Calculated properties

* rutile germanium oxide, (N_{O} + Ga_{Ge}) complex: HSE06 (remark: Ga_Ge–N_O(+4) may not be converged) net spin magnetic moment ms at defect charge +4 0 μB
* hexagonal lanthanum(III) oxide [P-3m1, no. 164], (Zr_{La} + Al_{La}) complex: HSE06 net spin magnetic moment ms at defect charge +1 0 μB, net spin magnetic moment ms at defect charge -1 0 μB
* β-Si3N4 [P63/m], P on Si's site next to Ti on Si's site: HSE06 (remark: some electrons of P_Si–Ti_Si(-4) may be the host's own; P_Si–Ti_Si(-4) may not be converged) net spin magnetic moment ms at defect charge -4 1 μB
* HfZrO4 [Pc], La on Zr's site next to Y on Zr's site, an ordered alloy: HSE06 (remark: the host may rearrange around La_Zr–Y_Zr(+1)) net spin magnetic moment ms at defect charge +1 1 μB
* monoclinic zirconium oxide [P21/c, no. 14], (Nb_{Zr} + C_{O}) complex: HSE06 net spin magnetic moment ms at defect charge +3 0 μB, net spin magnetic moment ms at defect charge -1 0 μB, net spin magnetic moment ms at defect charge -2 1 μB
* theta-aluminium oxide [C2/m, no. 12], (Hf_{Al} + Ga_{Al}) complex: HSE06 net spin magnetic moment ms at defect charge +1 0 μB, net spin magnetic moment ms at defect charge -1 0 μB
* diamond cubic elemental silicon [Fd-3m, no. 227], (H_{i} + N_{Si}) complex: HSE06 net spin magnetic moment ms at defect charge 0 0 μB
* α-quartz silicon(IV) oxide, (S_{O} + As_{Si}) complex: HSE06 net spin magnetic moment ms at defect charge +1 0 μB, net spin magnetic moment ms at defect charge 0 1 μB, net spin magnetic moment ms at defect charge -1 0 μB
* monoclinic hafnium dioxide [P21/c, no. 14], (Sr_{Hf} + Lu_{Hf}) complex: HSE06 net spin magnetic moment ms at defect charge -3 0 μB
* zinc-blende carborundum, (O_{C} + B_{Si}) complex: HSE06 net spin magnetic moment ms at defect charge +1 0 μB
* cubic indium sesquioxide, (V_{In} + Mo_{In}) complex: HSE06 net spin magnetic moment ms at defect charge 0 0 μB
* wurtzite gallium mononitride, (N_{i} + In_{Ga}) complex: HSE06 net spin magnetic moment ms at defect charge +2 1 μB, net spin magnetic moment ms at defect charge +1 2 μB, net spin magnetic moment ms at defect charge 0 1 μB